Calculated properties

Compound; Space group; Case; Method; Result
Sc2ZrAl6; P6/mmm, No. 191; -; HISS; average DOS within approximately ±0.2 eV of the Fermi level 0.267 states/eV per atom
MgPtAl5; P4/mmm; -; PBEsol; average DOS within approximately ±0.2 eV of the Fermi level 0.353 states/eV per atom
V2O3; Immm, No. 71; -; optB86b-vdW+U; average DOS within approximately ±0.2 eV of the Fermi level 0.462 states/eV per atom
HfAuAl; P63/mmc, No. 194; -; AM05; average DOS within approximately ±0.2 eV of the Fermi level 0.733 states/eV per atom
IrRhIn2; P4/mmm, No. 123; -; HSE06; "average DOS within approximately ±0.2 eV of the Fermi level 0.362 states/eV per atom; average electron speed at the Fermi level 5.519 10⁵ m/s"
ZrNi2Si2; I4/mmm; +1.2% biaxial strain in the (001) plane; TM; "average DOS within approximately ±0.2 eV of the Fermi level 0.554 states/eV per atom; strain energy 2.530 meV/atom; mean in-plane stress (negative in compression) 2.848 GPa"
TaNi2Al; Fm-3m; +1% biaxial strain in the (001) plane; v2-sregTM; "average DOS within approximately ±0.2 eV of the Fermi level 0.575 states/eV per atom; average electron speed at the Fermi level 3.567 10⁵ m/s"
Hg3Ag; Cmmm, No. 65; -; HISS; "average DOS within approximately ±0.2 eV of the Fermi level 0.243 states/eV per atom; average electron speed at the Fermi level 12.92 10⁵ m/s"
NbW2S4; C2/m, No. 12; -; PBEsol; average DOS within approximately ±0.2 eV of the Fermi level 0.465 states/eV per atom
Ca2AuMg; P4/mmm, No. 123; using the Ca2AuAg cell parameters; HSE06; "average DOS within approximately ±0.2 eV of the Fermi level 0.609 states/eV per atom; average electron speed at the Fermi level 6.277 10⁵ m/s"
CsCl-type RhIn; Pm-3m, No. 221; (001) biaxial strain, ε = -3%; LDA; "average DOS within approximately ±0.2 eV of the Fermi level 0.312 states/eV per atom; average electron speed at the Fermi level 7.204 10⁵ m/s; mean in-plane stress (negative in compression) -0.827 GPa"
Mg2NiCu; Fm-3m; -; HSE12; "average DOS within approximately ±0.2 eV of the Fermi level 0.294 states/eV per atom; average electron speed at the Fermi level 11.48 10⁵ m/s"